Computed values

DFT (r2SCAN) predicts that H adatom on CsCl-type IrAl(110), one per surface cell (101 Å² surface cell) has a d_Ir-H (mean, added atom–substrate bonds) of 1.61 Å.